Simulation summary

crystal & space group & case & method & result \\
\hline
Bi2Mg7Si2 & Fd-3m & - & r2SCAN & atomic volume 25.4 Å³/atom \\
AsCdGe2P3Zn & P1 & (1-10) slab & r2SCAN & surface energy σ 0.75 J m⁻² \\
Al2Bi2NaRbSb6 & Pmn21 & - & r²SCAN+rVV10 & formation energy -0.26 eV atom⁻¹ \\
ordered In0.5Ga0.5N & I-42d & temperature: 300 & r²SCAN+rVV10 & LTC in the direction of easiest heat flow at 300 K from the phonon Boltzmann equation at the r2SCAN level 65.89 W/m-K; average lattice thermal conductivity κL at 300 K without isotope scattering (Boltzmann transport equation, r2SCAN) 67.59 W/m-K; four-phonon scattering fraction for heat-carrying modes at 300 K from the Boltzmann transport equation with r2SCAN 4.1 %; phonon mean-free-path at a normalised accumulated thermal conductivity of 0.5 at 300 K (Peierls–Boltzmann equation, r²SCAN) 217.1 nm; κL along a at 300 K (BTE, r2SCAN) 65.89 W/m-K; lattice thermal conductivity along the b axis at 300 K (BTE, r2SCAN) 65.89 W/m-K \\
BiMg3Sb5 & I212121 & temperature: 900, carriers: electrons, doping: 19 & phonons at Γ and the response to a field (r²SCAN+rVV10) & static relative permittivity supplied to AMSET 19.3; effective polar phonon frequency in energy units 17 meV \\
ordered Cu3Ge0.5Si0.5 & Fm-3m & - & r2SCAN & ρ 8.33 g/cc; decomposition energy (negative if stable) 54 meV/atom; cohesive energy 3.99 eV atom⁻¹; density of states at the Fermi level 0.28 per eV per atom \\
InNb6Si & Pm-3 & - & r2SCAN & formation energy -0.21 eV atom⁻¹ \\
C2SeTi3 & P63/mmc & - & r2SCAN & atomic volume 12.3 Å³/atom \\